Simulation summary

r2SCAN+rVV10 predicts that PbSn3Se4 (Cmmm) has an imaginary dielectric function ε2 (interband only) at 0.5 eV of 12, an imaginary dielectric function ε2 (interband only) at 0.75 eV of 12, an imaginary dielectric function ε2 (interband only) at 1 eV of 14, an imaginary dielectric function ε2 (interband only) at 1.25 eV of 19, an imaginary dielectric function ε2 (interband only) at 1.5 eV of 22 and an imaginary dielectric function ε2 (interband only) at 2 eV of 39. r²SCAN predicts that Rh2NbIn (I4/mmm) has an In 5p orbital occupancy per atom of 2.2 and an indium 5p band centre (filled states only, Fermi level at zero) of -3.77 eV. r²SCAN gives α-cristobalite gallium phosphate an electron band mass of 0.53 m0. r2SCAN+U gives CaLaFe2O6 (Pmn2_1) a La 5d orbital occupancy per atom of 1.2, a lanthanum 5d band centre (filled states only, Fermi level at zero) of -3.63 eV, a La 4f orbital occupancy per atom of 0.2, a lanthanum 4f band centre (filled states only, Fermi level at zero) of -2.66 eV, a Fe 3d orbital occupancy per atom of 5.6 and an iron 3d band centre (filled states only, Fermi level at zero) of -6.45 eV. r²SCAN predicts that Ca3AuAl3 (C2/m) has a plasma frequency of 3.24 eV, a vF,rms of 3.94 ×10⁵ m/s, a ρ0 × λ of 20.1 ×10⁻¹⁶ Ω m², a minimum plasma energy ħω_p of 2.48 eV, a maximum plasma frequency of 4.19 eV and a ρ0λ along the best axis of 13.2 ×10⁻¹⁶ Ω m². r²SCAN gives Ca2La3Rh2 (C2/m) a NN La–Rh separation of 2.85 angstrom and a NN Ca–Rh separation of 3.06 angstrom. r²SCAN gives MgPdPt4 (P2_1/m) a DOS at the Fermi level (SOC included) of 0.98 per eV per atom. r²SCAN gives CdPaTaO6 (P-31c) an E_above_hull of 104 meV per atom, a cohesive energy of the solid of 6.54 eV per atom, a D_calc of 8.24 g/cc and an E_form (SOC) of -2.946 eV per atom. r²SCAN predicts that Al2SiO (I-42d) has a mean atomic volume of 15.5 Å^3/atom. r²SCAN predicts that CsO2 (C2/m) has a magnitude of CQ(O) of 14.9 MHz and a highest nuclear quadrupole resonance frequency of oxygen of 4.03 MHz. r2SCAN+rVV10 gives La6P2NS3 (C2/m) an unscreened Drude plasma energy of 3.13 eV, a smallest principal Drude plasma energy ħω_p of 3.02 eV, a lowest volume plasmon energy Ep of 1.66 eV, a spectral width of the transmission window above the plasmon of 0.48 eV, a solar absorptance of an opaque sample of 58 % and a luminous transmittance T_lum for a 10 nm thin film of 79 %. r²SCAN predicts that CaAuSi (P-6m2) has a D(EF) of 0.39 per eV per atom. r²SCAN predicts that Sc2Rh2Zn15 (R-3m) has an imaginary dielectric function ε2 (interband only) at 0.5 eV of 165, an imaginary dielectric function ε2 (interband only) at 0.75 eV of 91, an imaginary dielectric function ε2 (interband only) at 1 eV of 59, an imaginary dielectric function ε2 (interband only) at 1.25 eV of 36, an imaginary dielectric function ε2 (interband only) at 1.5 eV of 24 and an imaginary dielectric function ε2 (interband only) at 2 eV of 16. r2SCAN+U gives praseodymium chromate(V) (I4_1/amd) a TN (without 4f moments) of 24 K, a MFA critical temperature neglecting the 4f magnetic moments of 35 K, a Curie-Weiss temperature ΘCW (4f moments not included) of -45 K, an energy span of the magnon dispersion of 18 meV and a maximum magnon velocity of 7.9 km/s. r2SCAN+U predicts that Ba4Sr2La2Co4O15 (Cc) has an electron band mass of 45.00 m0. r²SCAN gives Sc2HfZrP4 (P2/m) a small-sphere absorption in water over the 400–700 nm range of 14 μm²/μm³ and a small-sphere absorption in water over the 700–1350 nm range of 13 μm²/μm³. HSE06 predicts that monazite-type AmPO4 has a calculated band gap Eg of 3.34 eV. r²SCAN gives Na2MgCrH6 (P4/mmm) an EFG tensor eigenvalue Vzz for Na of 0.01 ×10²¹ V/m², an EFG tensor eigenvalue Vzz for Mg of 0.90 ×10²¹ V/m², a Mg quadrupolar asymmetry parameter ηQ of 0.00, a magnitude of CQ(Mg) of 4.33 MHz, a highest nuclear quadrupole resonance frequency of magnesium of 1.30 MHz and an EFG tensor eigenvalue Vzz for Cr of -0.56 ×10²¹ V/m². r2SCAN+rVV10 predicts that GaCrTe3 (Pnma) has an effective density of states in the valence band at room temperature of 2.6e+19 cm^-3, an energy offset ΔE to the next same-spin valence band of 0.00 eV and a depth of the opposite-spin valence-band top below the VBM of 0.12 eV. r²SCAN predicts that Y8NSe4S3 (R-3m) has a NN Y–N separation of 2.50 angstrom, a NN Y–S separation of 2.70 angstrom and a NN Y–Se separation of 2.88 angstrom. r²SCAN predicts that Mg3FePt4 (P4/mmm) has an orbital-resolved DOS at EF for Fe 3d (eV⁻¹ per Fe atom) of 0.68 and an orbital-resolved DOS at EF for Pt 5d (eV⁻¹ per Pt atom) of 0.17. r²SCAN predicts that Ta2VW (Fm-3m) has a NN Ta–V separation of 2.78 angstrom and a NN Ta–W separation of 2.78 angstrom. r²SCAN gives CaHfZr2N4 (Imma) an imaginary dielectric function ε2 (interband only) at 0.5 eV of 18, an imaginary dielectric function ε2 (interband only) at 0.75 eV of 6.3, an imaginary dielectric function ε2 (interband only) at 1 eV of 4.7, an imaginary dielectric function ε2 (interband only) at 1.25 eV of 2.6, an imaginary dielectric function ε2 (interband only) at 1.5 eV of 2.4 and an imaginary dielectric function ε2 (interband only) at 2 eV of 1.4. r²SCAN predicts that Sc2NiSn2 (C2/m) has a mean Sc Bader volume of 12.6 Å³, a mean Ni Bader volume of 18.8 Å³ and a mean Sn Bader volume of 29.0 Å³. r2SCAN+U predicts that TlUBr5 (C2/c) has an electron effective mass along a of 32 m0. r²SCAN predicts that Dy6Ni2Ga (Immm) has a stiffness coefficient c44 of 28.5 GPa, a stiffness coefficient c55 of 21.9 GPa and a stiffness coefficient c66 of 24.0 GPa. r²SCAN gives Ti11Se4 (C2/m) a compression modulus of 123 GPa. r²SCAN predicts that Ba2Sr5B4S13 (C2/c) has an electron band mass of 4.00 m0. r²SCAN gives VRuRh6 (P4/mmm) a magnetic moment per atom of 0.28 μB/atom. r²SCAN gives Ti5NbPt6 (Cmmm) a plasma frequency of 5.10 eV, a vF,rms of 4.77 ×10⁵ m/s, a ρ0 × λ of 10.1 ×10⁻¹⁶ Ω m², a minimum plasma energy ħω_p of 4.61 eV, a maximum plasma frequency of 5.94 eV and a ρ0λ along the best axis of 7.98 ×10⁻¹⁶ Ω m². r2SCAN+U+rVV10 gives Cu2MoBr6 (C2/m) a plasma frequency of 0.74 eV, a vF,rms of 0.95 ×10⁵ m/s, a ρ0 × λ of 90.5 ×10⁻¹⁶ Ω m², a minimum plasma energy ħω_p of 0.62 eV, a maximum plasma frequency of 0.91 eV and a ρ0λ along the best axis of 64.4 ×10⁻¹⁶ Ω m². r²SCAN gives InTaO4 (I41md) an effective mass of conduction electrons within the a–b plane of 1.1 m0 and a me* along c of 0.56 m0.